HSE06+D3 run on Si2H2Cl4 (P21/c), at 4 GPa finished: maximum distance from Si to its first-shell neighbors = 1.463 Å, dilatation ΔV/V = -25.37 %
RPA@r2SCAN run on NbSrPO2 (P4/mmm) finished: ΔHf = -2.03 eV atom⁻¹
DFT (r2SCAN) run on BaTi2AlO6 (Cm), -2% uniaxial strain along [001] finished: calculated energy gap = 0.25 eV
r2SCAN+rVV10 run on Sn3STe2 (Cm) finished: average volume per atom = 29.5 A^3/atom
HLE17 run on IrCoTa2Si2 (P-4m2) finished: harmonic mean of the directional hole effective masses = 0.475 mₑ
HISS run on NpI3 (P63/m) (remark: not the ground state) finished: highest spin magnetic moment among all atomic sites = 3.920 μB
DFT-PBEsol run on BiScZn (P4/nmm) finished: calculated energy gap = 0.00 eV
r2SCAN+D3(BJ) run on W2MoSe3STe2 (P1), Cm order with 17% unlike pairs finished: calculated energy gap = 1.02 eV
SCAN run on Ni3PtSi2 (P-6m2), pressure: 4.5 GPa finished: average volume per atom = 11.4 A^3/atom
GW (G₀W₀@HSE06) run on SrLi2GeSe4 (I-42m) finished: calculated Eg (direct) = 2.869 eV
DFT (r2SCAN) run on Zn4SnSiO8 (P3m1) finished: average volume per atom = 11.5 A^3/atom
EV93 run on Mg5ZnSe4Te2 (P3m1) finished: harmonic mean of the directional hole effective masses = 0.579 mₑ
DFT-PBEsol run on FeLaO3 (Imma), (001) plane strained biaxially by +1.6%, remaining dimensions unchanged finished: magnetic moment = 0.60 Bohr magnetons per atom; vs experimental value: unstrained FeLaO3 (orthorhombic perovskite, Pnma): saturation moment per atom 0.0088 μB (single crystal, in a saturating field, weak ferromagnetic moment of canted antiferromagnet, bulk)
HSE06+SOC run on C14H24N2NiO15P4 (C2/c), at 2 GPa finished: magnetic moment = 0.03 Bohr magnetons per atom
r2SCAN+SOC run on Ga3PtY4 (Imm2) finished: calculated energy gap = 0.00 eV
rVV10 run on Bi2OS2 (P4/nmm) finished: average volume per atom = 22.8 A^3/atom
DFT (LDA) run on CoCeSb2 (P4/nmm), 90° magnetic spiral finished: highest spin magnetic moment among all atomic sites = 0.642 μB, E − E(parallel-spin start) = 43.06 meV per Co atom
DFT (r2SCAN) run on SnPb2STe2 (I4/mmm) finished: average volume per atom = 31.8 A^3/atom
HSE06+D3 run on C5H9NO6S (P-1), +1.5% strain applied along the [001] axis (remark: doubtful) finished: CBM effective mass = 4.08 mₑ
DFT (r2SCAN) run on Hf4MgN5 (I4/m), +1.5% strain applied along the [001] axis finished: unit cell dimension a = 7.074 Å, c-axis lattice parameter = 4.537 Å, density = 11.82 g/cc, mean nearest-neighbor separation = 2.218 Å, shortest Mg nearest-neighbour distance = 2.216 Å, maximum distance from Mg to its first-shell neighbors = 2.268 Å
LAK run on Rb4Mg2SnSi (Amm2) finished: ΔHf = -0.06 eV atom⁻¹
WC run on LaLiCdAs2 (P3m1) finished: CBM effective mass = 0.43 mₑ
DFT-PBEsol run on CrRh2Ni9 (P4/mmm) finished: electronic density of states near the Fermi level (within about 0.4 eV) = 1.718 states/eV per atom, spin polarization P close to the Fermi level = 6.36 %, highest spin magnetic moment among all atomic sites = 1.622 μB, magnetocrystalline anisotropy energy E_MCA (positive favors an easy axis) = 0.019 meV per atom, magnetocrystalline anisotropy energy density (positive for an easy axis) = 0.283 MJ/m³, orbital magnetic moment μL of the most magnetic species = 0.004 μB
DFT (r2SCAN) run on Ca6SnSiO2 (P4/mmm), -1.2% biaxial strain in the (110) plane finished: energy relative to the unstrained structure = 3.243 meV per atom, average in-plane stress (tensile positive) = -1.871 GPa
DFT-PBEsol run on rutile-type RuO2 finished: electronic density of states near the Fermi level (within about 0.2 eV) = 0.588 states/eV per atom
DFT-PBEsol run on CdAu2GeS3Se (Cm) (remark: doubtful: the gap is so narrow that the bands may be inverted) finished: harmonic mean of the directional hole effective masses = 0.431 mₑ
MACE-MPA-0 (machine-learned potential) run on PtSbS (P2_13), pressure: 2 GPa finished: average volume per atom = 20.0 A^3/atom
rev-vdW-DF2 run on C4N5S3 (P-1) finished: electronic density of states near the Fermi level (within about 0.4 eV) = 0.185 states/eV per atom
DFT (r2SCAN) run on Al4Pt2NiRh (Imm2), -0.8% strain applied along the [010] axis (remark: doubtful: the k-mesh, or the interpolation on it, may be too coarse) finished: unit cell dimension a = 5.951 Å, c-axis lattice parameter = 12.25 Å
DFT (r2SCAN) run on BiLaRb2Te4 (P2/m), pressure: 1 GPa finished: S-wave velocity of the polycrystalline material = 1.734 km/s, Debye temperature from elastic constants = 169.5 K
vdW-DF run on TaSiC2 (Pmm2) finished: electronic density of states near the Fermi level (within about 0.2 eV) = 0.343 states/eV per atom, mean Fermi speed = 4.231 10⁵ m/s
DFT-PBEsol run on Zn4CsN2As (P4/mmm) finished: average volume per atom = 17.1 A^3/atom